| crystal | case | theory | remark | log10 of the Arrhenius prefactor of the diffusivity in cm²/s for charge +1 between 100 and 400 °C |
|---|---|---|---|---|
| interstitial hydrogen in amorphous indium gallium zinc oxide (In:Ga:Zn = 1:1:2) | 162-atom supercell, sample 8 | HISS + transition-state theory with r2SCAN prefactors | a learned potential made the glass; the activation energy is too high, to judge by measurements | -1.5 |
| H interstitial in an amorphous In-Zn mixed oxide (In:Zn = 1:3 by moles of metal) | 153-atom supercell, sample 2 | HISS + transition-state theory with r2SCAN prefactors | a learned potential made the glass; the activation energy is too high, to judge by measurements | -0.6 |